Al$_{2}$CoFe [P4/mmm] by SevenNet-0 (machine-learned potential) → polycrystalline shear modulus in the Voigt-Reuss-Hill approximation 84.67 GPa, VRH Young's modulus 221.8 GPa, elastic tensor component C$_{11}$ 255.0 GPa, elastic tensor component C$_{12}$ 163.1 GPa, elastic tensor component C$_{13}$ 161.2 GPa, elastic tensor component C$_{33}$ 269.1 GPa
Mn$_{23}$Si$_{6}$ [Fm$\bar{3}$m], at 1.5 GPa by SevenNet-l3i5 (machine-learned potential) → polycrystalline shear modulus in the Voigt-Reuss-Hill approximation 78.02 GPa, VRH Young's modulus 205.2 GPa, elastic tensor component C$_{11}$ 269.2 GPa, elastic tensor component C$_{12}$ 142.2 GPa, elastic tensor component C$_{44}$ 89.54 GPa, Voigt-Reuss-Hill Poisson ratio ν$_{VRH}$ 0.315